DFT results

According to strained cells' stresses (r2SCAN), NaP2 [C2/m] has an input longitudinal modulus for the AMSET calculation of 62 GPa.
At the r2SCAN level, Y₄SnN₃ [P6₃/mmc] shows a mass density of 6.07 g cm⁻³, an energy relative to competing phases of 36 meV per atom, a crystal binding energy relative to isolated atoms of 5.91 eV per atom and a Fermi-level density of states of 0.16 per eV per atom.
According to r2SCAN, Au₄SnO₄ [P4₂/n] has a net spin moment of 0.00 μB/atom.
At the PBE0 level, RaCaDy₄O₈ [Pmc2₁] shows a volume of 15.1 Å3/atom.
At the r2SCAN level, the (411) surface of MgPd8 [I4/mmm] shows a surface formation energy of 1.67 J m⁻².
At the r2SCAN+U level, spinel cobalt ferrite shows a MFP above which phonons contribute half of κL at 300 K from the Boltzmann transport equation with r²SCAN+U of 164.3 nm, a relative weight of four-phonon processes in the scattering of heat-conducting phonons at 300 K (r2SCAN+U Boltzmann transport) of 4.7 % and a relative increase in r²SCAN+U κph at T = 300 K with isotope scattering switched off of 0.22 %.
According to r2SCAN, the (11-23) surface of MnCu4In [P63mc] has a surface formation energy of 1.57 J m⁻².
At the r2SCAN level, Fe₈Co₃(511̄) [C2/m] shows a surface formation energy of 2.67 J m⁻².